DFT results

Sr3Y4O9 in R3 | optB88-vdW (remark: doubtful) | hole effective mass (harmonic mean over directions): 1.849 mₑ